DFT results

rev-vdW-DF2 predicts that Si2H6* dissociation to 2 SiH3* on Ru(0001) pre-covered with 11.8 O atoms/nm² (A = 1.02 nm²) (remark: not checked against measurements; it may split as it lands) has a reaction energy at infinite separation of the adsorbed species of -1.23 eV. RPBE//rev-vdW-DF2 predicts that BH3(ads) → BH2(ads) + H(ads) on Mo(110) at a B precoverage of 23.2 nm⁻² (A = 1.12 nm²) (remark: not checked against measurements; an adsorbed state may be short-lived) has a reaction energy at infinite separation of the adsorbed species of -0.36 eV. r2SCAN+rVV10//rev-vdW-DF2 gives Rh(CH2CHCH2)(CO)(ads) → Rh(CO)(ads) + CH2CHCH2(ads) on mixed-terminated (Al/Rh) RhAl(110) (remark: this method puts whole depositions too far uphill) a reaction energy at infinite separation of the adsorbed species of 0.51 eV. ωB97M-V//r2SCAN+rVV10 gives the reaction O-H* + Hf(NMe2)4 → O-Hf(NMe2)3* + HNMe2 (Hf(NMe2)4 = tetrakis(dimethylamido)hafnium) at a full inhibitor layer of acetic acid (bound by AcOH + OH* → C2H3O2* + H2O; 3.4 per nm²) on amorphous SiO2 surface with an OH density of 4.1 nm⁻² (supercell area of 1.45 nm²) (remark: not checked against measurements; one patch of a glass that a learned potential made; the slab has a lower form) a ΔE_rxn (separated reactants → adsorbed products) of -1.55 eV and a net reaction energy with reactants and products at infinite separation of -1.23 eV. r2SCAN+rVV10 gives the reaction SiH2(g) + Cl* → SiH2Cl* (insertion in a surface bond) at a surface Si atom that is rebonded to a step on Cl-covered Si(001)-2×1 with rebonded SB steps (4.73 nm² cell) (remark: not checked against measurements; a structure isn't fully relaxed; other bonds change too; the product isn't quite the equation's) a reaction energy relative to the separated reactants of -1.23 eV. r2SCAN+rVV10//rev-vdW-DF2 predicts that CH3NHCHCH2* → CH3NHCCH2* + H* on Rh(111) (remark: not checked against measurements; the slab's lower magnetic state isn't used) has a reaction energy at infinite separation of the adsorbed species of -0.09 eV. optB88-vdW//rev-vdW-DF2 predicts that HCOO(ads) → CO2(ads) + H(ads) on Ir(111) at a F precoverage of 13.6 nm⁻² (A = 1.03 nm²) (remark: not checked against measurements) has a reaction energy at infinite separation of the adsorbed species of 0.31 eV. r2SCAN+rVV10//rev-vdW-DF2 gives the reaction CH3CHCHC* → CH2CHCHC* + H* on W(110) (remark: not checked against measurements) a reaction energy at infinite separation of the adsorbed species of -0.86 eV.